We ran r2SCAN on a free-standing [100] NW (diameter 0.58 nm) of orthorhombic HfSi2 (hafnium disilicide) (space group Cmcm, no. 63) (wire stoichiometry Hf2Si4, 6-atom 1D unit cell, alternative spin state, summed moment 0.36 μB/cell, max. local moment 0.15 μB) (remark: not checked against measurements; magnetic here, unlike the bulk, perhaps spuriously; another spin state competes) and found that its ballistic conductance per cross-sectional area (300 K, current along the wire) is 0.441 ×10¹⁵ S/m². When the etch step (*O)2SiF(OH) + HF(g) + NH3(g) → (*O)2SiF2 + H2O(g) + NH3(g) (HF replacing OH, with NH3 as the proton's relay) on low-quartz SiO2 (0001) surface covered with geminal silanols at 9.7 OH groups per nm² (1.44 nm² slab model) is calculated with transition-state theory on HSE06-D3(BJ)//r2SCAN+rVV10 with a ωB97M-V cluster correction (remark: r2SCAN+rVV10 missed its lab check on barriers; a higher saddle may lie on the way; a proton is already shared or passed in the adsorbed state; the products lie above the transition state; the saddle covers only a later part of the step; the saddle may be that of another motion), the log10 of the rate constant of crossing the barrier in s⁻¹ (from the adsorbed state, 25 °C) is 2.7, the log10 of the rate constant of crossing the barrier in s⁻¹ (from the adsorbed state, 250 °C) is 7.7 and the log10 of the rate constant of crossing the barrier in s⁻¹ (from the adsorbed state, 600 °C) is 10.5. We ran HSE06 on Bi on Y's site in cubic Y2O3 (space group Ia-3) (charge -3, spin 1/2, on the Y site with 6 O at a mean 2.28 Å, about C1 symmetry, nucleus: O with 3 Y at 2.14 to 2.26 Å, 3.26 Å from the atom with the most spin) (remark: this charge is never the stable one) and found that its isotropic ¹⁷O hyperfine coupling a is -9.35 MHz, its axial ¹⁷O hyperfine coupling b (A∥ = a + 2b) is -1.92 MHz, its quadrupole coupling eQVzz/h of ¹⁷O is -1.13 MHz, its field-gradient asymmetry η is 0.16, its net spin on the atom (in its Voronoi cell) is 0.019 electrons and its net s spin on the atom (in its PAW sphere) is 0.001 electrons. We ran r2SCAN+rVV10 on MgO(111) (hydroxylated, initial bridging OH: 13.1 nm⁻², OH replaced by F: 13.1 nm⁻²) (A = 0.92 nm² per surface cell) and found that its number of broken back bonds in the cell is 0. When the fourth transition state in the aqueous cleavage of the Si-N bond of Si(NH2)2(OH)-NHSiH3 (a cluster model of silicon nitride) by water (2 further explicit waters, in pure water, associative path; at this point: Si-N breaks) is calculated with B3LYP-D4/C-PCM, the Si-N distance (bond to the leaving group) is 2.424 Å and the magnitude of the imaginary frequency is 168 cm-1. When an O atom (bonded to 1 In and 3 Zn; 3.74 Å from the defect) at an O vacancy (charge +2; the missing O was bonded to 2 In and 2 Zn; nearest metals Zn at 2.1 Å, In at 2.2 Å, In at 2.6 Å, Zn at 2.8 Å and Zn at 3.1 Å) in a-InGaZnO (In:Ga:Zn = 5:1:6) is calculated with r2SCAN (remark: such values missed their lab check; a learned potential made the glass; the sign means little, as η is near 1), the quadrupole coupling C_Q of ¹⁷O is -1.50 MHz and the field-gradient asymmetry η is 0.90. We ran B3LYP-D4/C-PCM on the second transition state in the aqueous cleavage of the Hf-O bond of Hf(OH)3-OAl(OH)2(H2O) (a cluster model of doped or mixed HfO2) by HF2⁻ (3 further explicit waters, etchant at 1 mol/L, a path on which the metal first binds the new group; at this point: Hf-F forms) and found that its magnitude of the imaginary frequency is 119 cm-1. We ran HSE06 on r2SCAN+rVV10 geometries on layered hexagonal GaN alloyed with Sr and Hf (4.17% and 4.17% of the cation sublattice, respectively), flat layers imposed (relaxed lattice parameters and positions (zero stress), one Ga44Sr2Hf2N48 SQS, no configurational averaging) (remark: not checked against measurements) and found that its highest filled level relative to the wurtzite phase's (aligned at the anions) is 0.32 eV and its lowest empty level relative to the wurtzite phase's (aligned at the anions) is -0.05 eV. We ran r2SCAN+rVV10 on the GeH4 adsorption complex on clean Cu(100) (coverage 0.99 per nm², reacted: split into GeH3 (on Cu) and H (on Cu), 1 Ge-H bond opened) and found that its net Bader charge on the adsorbate's original atoms is -0.50 e and its work function change on adsorption is -0.16 eV. We ran r2SCAN on a Zn–Y defect pair (Zn_{Al}–Y_{Al}) in α-alumina (global-minimum configuration found for each charge state) (remark: the supercell may bias an open shell's anisotropy; not checked against measurements) and found that its slope of the formation energy with tensile biaxial strain in the (001) plane (charge +1, Fermi level at the valence band top) is -460 meV/%, its slope of the formation energy with tensile strain under uniaxial stress along [100] (charge +1, Fermi level at the valence band top, minimum over orientations) is -176 meV/% and its slope of the formation energy with tensile strain under uniaxial stress along [100] (charge +1, Fermi level at the valence band top, maximum over orientations) is -146 meV/%. When a Nb–Ga defect pair (Nb_{Zr}–Ga_{Zr}) in monoclinic zirconia (space group P2_1/c, no. 14) (charge -1, spin 1/2, about C1 symmetry, nucleus: Zr with 7 O at 2.06 to 2.27 Å, 3.43 Å from the atom with the most spin) is calculated with HSE06, the net spin on the atom (in its Voronoi cell) is 0.006 electrons, the net s spin on the atom (in its PAW sphere) is 0.002 electrons and the net d spin on the atom (in its PAW sphere) is 0.005 electrons. We ran harmonic transition-state theory on r2SCAN+rVV10//rev-vdW-DF2 on cyclo[CH(O)CHCHCHCH](ads) + O(ads) → cyclo[CCHCH(O)CHCH](ads) + OH(ads) on Rh(100) (remark: the same calculation in rev-vdW-DF2 missed its lab check on barriers) and found that its log10 of the forward rate constant in s⁻¹ (200 °C, per site at unit coverages) is -2.3, its log10 of the forward rate constant in s⁻¹ (300 °C, per site at unit coverages) is 0.3, its log10 of the forward rate constant in s⁻¹ (400 °C, per site at unit coverages) is 2.1 and its log10 of the backward rate constant in s⁻¹ (300 °C, per site at unit coverages) is 3.8. We ran transition-state theory with Eckart tunneling on ωB97M-V//ωB97X-D3(BJ) on the gas-phase reaction MoH2Cp2 + Si(NH2)(OSiH3)3 → MoH(NHSi(OSiH3)3)Cp2 + H2 (second reactant: a molecular model of an amino group on oxide; surface modeled: silicon oxynitride) (remark: not checked against measurements) and found that its log10 of the rate constant in cm³ molecule⁻¹ s⁻¹ (100 °C, high-pressure limit) is -49.8, its log10 of the rate constant in cm³ molecule⁻¹ s⁻¹ (200 °C, high-pressure limit) is -43.0, its log10 of the rate constant in cm³ molecule⁻¹ s⁻¹ (300 °C, high-pressure limit) is -38.5 and its log10 of the rate constant in cm³ molecule⁻¹ s⁻¹ (400 °C, high-pressure limit) is -35.3. When CHCOH on Al/Ru-terminated RuAl(110) is calculated with RPBE//rev-vdW-DF2 (remark: the same calculation in rev-vdW-DF2 missed its lab check), the adsorption energy (negative if bound) is -2.57 eV and the formation energy (against CH4(g), H2O(g) and H2(g)) is 3.07 eV. When a Rh dopant on a Dy site in cubic dysprosium oxide (Wyckoff 8a site, 6-fold coordinated by O, mean neighbour distance 2.28 Å) is calculated with G0W0 from r2SCAN + r2SCAN relaxation energies (remark: less sure for a partly filled d or f shell; the host's gap may be too narrow; not converged with the cell's size; not checked against measurements), the transition level above valence band (+1/0) is 2.04 eV and the transition level above valence band (0/-1) is 3.96 eV. We ran r2SCAN on r2SCAN+rVV10 geometries on an O atom (bonded to C; O-C 1.14 Å; one of 3 alike) of intact adsorbed Mo(CO)6 on bare Pt(111) (coverage 0.94 per nm²) (remark: at best metastable, as a reacted form is lower; a charge-transfer final state, so the main line may lie higher) and found that its Bader charge of O (with the core hole, counting its charge) is -0.71 e and its adsorbate's gain of Bader electrons with the core hole (which overstates the charge transfer) is 0.86. When SiBr3OCH3 + CH3OH → SiBr2(OCH3)2 + HBr (gas-phase protonolysis) is calculated with PW6B95-D3(BJ)//ωB97X-D3(BJ), the reaction enthalpy at 298 K is -32.2 kJ/mol. We ran G0W0@ωB97X-D3(BJ)//ωB97X-D3(BJ) on gaseous Ga(allyl)2 (name: bis(allyl)gallium) (remark: not checked against measurements) and found that its binding energy of occupied level 13 (counted from the highest, with levels of like energy grouped) is 14.6 eV, its binding energy of occupied level 14 (counted from the highest, with levels of like energy grouped) is 15.9 eV, its binding energy of occupied level 15 (counted from the highest, with levels of like energy grouped) is 18.4 eV, its binding energy of occupied level 16 (counted from the highest, with levels of like energy grouped) is 21.6 eV, its binding energy of occupied level 17 (counted from the highest, with levels of like energy grouped) is 24.8 eV and its binding energy of occupied level 18 (counted from the highest, with levels of like energy grouped) is 25.3 eV. When a Si dangling bond (backed by three N) with Sb in place of the Si near the interface of Si3N4 on the polar faces of GaN (1.0 Å into the amorphous Si3N4 from interface 2, the N face, (000-1), of GaN against Si3N4) is calculated with r2SCAN (remark: one site in one model; shallow levels aren't counted), the stable charge across the gap of GaN is 0.00 e. We ran r2SCAN on the 18 O atoms (those within 4 Å of the defect) at an O vacancy holding two H (charge 0; as two H on metals; the missing O was bonded to 4 In; nearest metals In at 2.1 Å, In at 2.2 Å, In at 2.4 Å, In at 2.6 Å and In at 3.8 Å) in a-InGaZnO (In:Ga:Zn = 3:1:1) (remark: not checked against measurements; a learned potential made the glass; the structure isn't a minimum in HSE06) and found that its mean initial-state O 1s binding-energy shift (relative to the same atoms without the defect) is -0.01 eV. We ran r2SCAN with semicore states on an O atom (bonded to 4 In at 2.09 to 2.29 Å) in amorphous ternary oxide containing indium and zinc in a mole ratio of 1 to 1 (pristine, quenched model 5) (remark: such values missed their lab check; a learned potential made the glass; the sign means little, as η is near 1) and found that its quadrupole coupling C_Q of ¹⁷O is -2.71 MHz. We ran RPBE//rev-vdW-DF2 on the reaction Co(CO)3(NO)* → Co(CO)2(NO)* + CO* on Si-terminated CoSi2(111) precovered with 2.7 N(CH3)2 per nm² (1.12 nm² cell) (remark: DFT didn't follow the whole path; the reactant is unbound in this method, so this means little) and found that its activation barrier from the adsorbed reactant is 1.45 eV. When the etch step (*Ge)2(*GeH)Ge• + FNO(g) → (*Ge)2(*GeH)GeF + NO(g) (the dangling bond taking F from FNO) on (2×1) Ge(100) with one hydrogen atom chemisorbed on each atom of the surface dimers (1.28 nm² slab model) is calculated with r2SCAN+rVV10 (remark: the adsorbed state has already changed a bond), the zero-point correction to the adsorption energy before reaction is 0 eV. When one CO molecule on free-standing monolayer 1H-MoS2, vacancy of one Mo plus all six S neighbours (chemisorbed) is calculated with RPBE-D3(0) on r2SCAN+rVV10 geometries (remark: one such state, which may not be the lowest), the size of the largest atomic moment that opposes the main one (in its PAW sphere) is 0.37 μB and the size of the largest atomic moment (in its PAW sphere) is 0.43 μB. When In2S3 bilayer of the α-In2Se3 type, fourfold faces on the outside, going from AbBcA BaCcB to AbBcA CbAaC stacking by sliding (with +2% biaxial strain applied, stacking notation starts at the bottom, capitals mark anions) is calculated with LDA (remark: not checked against measurements; the LDA lacks long-range dispersion), the interlayer binding energy is 10.79 meV/Å². We ran HSE06 on Pd on Al's site in InAl3As4 (space group P-43m) (an ordered alloy) and found that its zero phonon line (electron capture at charge 0) is 1.32 eV, its relaxation energy (electron capture at charge 0) is 0.19 eV, its mean phonon energy (electron capture at charge 0) is 24 meV, its lower bound on the Huang Rhys factor (electron capture at charge 0) is 8.0, its classical barrier to nonradiative capture (electron capture at charge 0) is 1.64 eV and its emission peak if radiative (electron capture at charge 0) is 1.13 eV. We ran HSE06 at r2SCAN's lattice on a H–vacancy defect pair (H_{i}–Va_{O}) in anatase titanium dioxide (charge +1, C2v symmetry, local vibrational mode: the 2nd highest of 2) (remark: the H fills the vacancy) and found that its harmonic wavenumber (72-site cell, one k-point) is 1063 cm-1. We ran PBEsol on a Re dopant on a Si site in zinc-blende silicon carbide (charge state +1, 2 unpaired electrons) and found that its on-site force constant of Re (in any direction) is 27.6 eV/Å². When O vacancy with added F near the amorphous ZrO2/amorphous SiO2 interface (0.3 Å into the a-ZrO2 from interface 1) is calculated with HSE06 (remark: one site in one model; the glass itself may hold the carrier; this method missed its lab check), the transition level above valence band of amorphous ZrO2 (+1/0) is 4.63 eV and the transition level above valence band of amorphous ZrO2 (0/-1) is 4.79 eV. We ran rev-vdW-DF2//r2SCAN+rVV10 on the reaction Y* + 3 F* + 2 SiCl4(g) → YFCl2(g) + 2 SiFCl3(g) at the added Y atom (originally bonded to 6 F) on YF3(010) with a single YF3 unit added (A = 1.66 nm² per surface cell) (remark: r2SCAN+rVV10 missed its lab check on which materials etch) and found that its overall reaction energy per atom removed is 2.21 eV. When a Ta–Mg defect pair (Ta_{Hf}–Mg_{Hf}) in HfZrO4 (HZO) (space group Pc, no. 7) (polar orthorhombic phase, Hf and Zr in alternate (001) planes, charge -2, spin 1/2, about C1 symmetry, nucleus: O with 1 Ta at 2.01 Å and 2 Zr at 2.07 to 2.15 Å, 2.01 Å from the atom with the most spin) is calculated with HSE06, the isotropic ¹⁷O hyperfine coupling a is 3.09 MHz, the axial ¹⁷O hyperfine coupling b (A∥ = a + 2b) is -2.62 MHz, the net spin on the atom (in its Voronoi cell) is 0.023 electrons and the net p spin on the atom (in its PAW sphere) is -0.001 electrons. We ran r2SCAN on an O vacancy near the interface of amorphous Al2O3 on the (001) surface of bixbyite In2O3 (z = 3.0 Å into a-Al2O3 (z = 0 at interface 1), bonding neighbors: 3 Al) (remark: one site in one model; one charge is only metastable; the same calculation in HSE06 missed its lab check) and found that its transition level above valence band of bixbyite In2O3 (+1/0) is 2.13 eV.